Computed values

NaLiNb<sub>2</sub>Te<sub>4</sub> in P-3m1; PBEsol (remark: doubtful); average ε<sub>∞</sub> 14.82; polarization-averaged long-wavelength refractive index 3.849
Cs2PbHfSe4 in P2/m; PBEsol (remark: doubtful); average ε<sub>∞</sub> 8.272; polarization-averaged long-wavelength refractive index 2.876
Cd<sub>2</sub>SnO<sub>4</sub> in Fddd; SG4 (remark: doubtful); average ε<sub>∞</sub> 6.219; polarization-averaged long-wavelength refractive index 2.494
KGeP in P63mc; HLE16; average ε<sub>∞</sub> 6.966; polarization-averaged long-wavelength refractive index 2.639